We ran DD-PBE0 on fluorine incorporated in place of oxygen in an amorphous oxide of In, Ga and Zn in the atomic ratio 2:2:1 (host O site (original neighbors: Ga 1.83 Å, Zn 1.99 Å, In 2.18 Å), Fermi level: CBM, references: 1/2 F<sub>2</sub>, 1/2 O<sub>2</sub>) (remark: a learned potential made the glass; not checked against measurements; one site in one model) and found that its E<sub>form</sub>, charge state +1 is -0.93 eV and its E<sub>form</sub>, charge state -1 is 0.23 eV.